Calculated properties

We ran r²SCAN on Pb3Sn2S2Se3 [R3m] (remark: doubtful) and found that its mean nearest-neighbour (NN) spacing is 2.987 Å. When AgAl3P2Te2 [P-4m2] (on the lattice of AgAl3As2Te2) is calculated with r²SCAN, the mean nearest-neighbour (NN) spacing is 2.548 Å and the average nearest-neighbor distance at the 4-coordinate P site is 2.454 Å. When Mg5ZnTe6 [P-31m] (+2% uniaxial strain along [0001], other dimensions held) is calculated with HSE, the mean nearest-neighbour (NN) spacing is 2.955 Å, the minimum distance from Zn to its nearest neighbors is 2.938 Å and the first-shell Zn bond distance (max.) is 2.938 Å. When InAlBAs3 [Pmn21] (on the lattice of InAlBP3) is calculated with r²SCAN, the mean nearest-neighbour (NN) spacing is 2.205 Å and the first-shell ⟨d⟩ at the As site is 2.234 Å.